1. Ru(EtCp)2 adsorbed on bare monoclinic WO3(001), coverage 0.92 × 10¹⁴ cm⁻², molecular state: r2SCAN+rVV10 (remark: not checked against measurements; the gap nearly closes, so it's sensitive to the cell and method) energy of adsorption, negative when adsorption is favorable -1.35 eV
2. SiMe3(NEt2) adsorbed on amorphous SiO2 with 2.1 OSiMe3 and 2.1 OH per nm², coverage 0.69 × 10¹⁴ cm⁻², molecular state: rev-vdW-DF2//r2SCAN+rVV10 (remark: not checked against measurements; one small patch, and a learned potential made the glass; the surface is metastable, as it has a lower form) energy of adsorption, negative when adsorption is favorable -0.61 eV
3. SiH3(NMe2) adsorbed on bare θ-TaN(0001), ending in Ta, coverage 1.12 × 10¹⁴ cm⁻², molecular state: r2SCAN+rVV10 (remark: this method missed its lab check; the surface is metastable, as it has a lower form; at best metastable, as a reacted form is lower in r2SCAN+rVV10) energy of adsorption, negative when adsorption is favorable -3.96 eV
4. InMe3 adsorbed on Si0.5Ge0.5(100)-(2×1), with one H on each dimer atom, coverage 0.82 per nm², intact: RPA+rSE@PBEsol//r2SCAN+rVV10 (remark: not checked against measurements; one random arrangement of the alloy; at best metastable, as a reacted form is lower in r2SCAN+rVV10) energy of adsorption, negative when adsorption is favorable -0.55 eV
5. atomic O adsorbed on hydroxylated monoclinic HfO2(-111), with 2.3 terminal OH, 2.3 bridging OH and 2.3 H2O per nm², coverage of 0.76 nm⁻²: ωB97M-V//r2SCAN+rVV10 (remark: not checked against measurements) energy of adsorption, negative when adsorption is favorable -2.31 eV, binding energy relative to ½ O2 (negative = more stable than ½ O2) 0.36 eV
6. CH4 adsorbed on Si-terminated tetragonal WSi2(112): RPBE//rev-vdW-DF2 (remark: the same calculation in rev-vdW-DF2 missed its lab check) E_ad (negative = bound) 0.07 eV
7. SiFI3 adsorbate on the silicon-terminated (111) face of TiSi2 in the C54 structure: rev-vdW-DF2 (remark: this method missed its lab check) E_ad (negative = bound) -0.67 eV, ΔE_form (ref. HF(g), SiH4(g), HI(g), H2(g)) -3.83 eV
8. SiMe3(NMe2) adsorbed on chlorinated rutile TiO2(110), with 2.6 terminal Cl and 2.6 bridging Cl per nm², coverage 0.87 × 10¹⁴ cm⁻², molecular state: HSE06-D3//r2SCAN+rVV10 (remark: not checked against measurements; the program warned about an electronic state; the gap nearly closes, so it's sensitive to the cell and method; depends on the slab's thickness) energy of adsorption, negative when adsorption is favorable -0.95 eV